Computed values

A slab cut parallel to the (010) plane of TiSi (about 7 Å thick, with Cu for the outermost Si) was studied in DFT (PBE), where its computed band gap equals 0.00 eV. The Br_Se defect in Mg4SSeTe2 in Pm (1 in 4) was studied in DFT (PBE), where its substitution energy equals 1.27 eV. Within r2SCAN+SOC, the (0001) face of Ge in P63/mmc (7.4 Å film) is found to have a work function Φ of 3.76 eV. When Ge (Fd-3m) is measured, the work function is 4.5 eV (contact potential). The (100) face of Hf3Si2 in P4/mbm (10.5 Å film) was studied in SevenNet-0 (machine-learned potential), where its E_surf equals 2.36 J/m². The neutral Al_As defect (site 3 of 7) in Ga4Al3As7 in Cm (42-atom cell, from the pure elements) was studied in DFT-LDA (remark: doubtful: it includes the strain energy of another functional's geometry), where its formation energy E_f equals 2.86 eV. A sheet of GeCrTe3 in R-3 (2 layers) was studied in PBE+D3(BJ), where its electron affinity equals 4.62 eV. Within WC, TiNb2Co9 in Cmmm is found to have a density of states within about 0.4 eV of the Fermi energy of 1.205 states/eV per atom and a largest local magnetic moment (spin contribution) of 0.000 μ_B. The neutral V_K defect in elpasolite K2NaAlF6 (40-atom cell, from the pure elements) was studied in PBE+D3 (remark: doubtful: it includes the strain energy of another functional's geometry), where its formation energy E_f equals 6.88 eV. Within DFT-LDA, In substituting for Mo in 2H-MoS2 in P63/mmc (under +1% of biaxial strain in the (0001) plane, 1 in 8) (remark: doubtful) is found to have a computed largest gap near EF of 0.366 eV. Within rVV10, Sn4Se7S in P3m1 is found to have a volume per atom of 26.6 Å³ per atom. A slab cut parallel to the (010) plane of Ba2AlSb (about 10 Å thick (on the ordered crystal's own axes), with As for the outermost Sb) was studied in DFT (PBEsol), where its density of states within about 0.2 eV of the Fermi energy equals 0.899 states/eV per atom. Within DFT (PBEsol), cubic CsPbCl3 is found to have a computed band gap of 1.76 eV.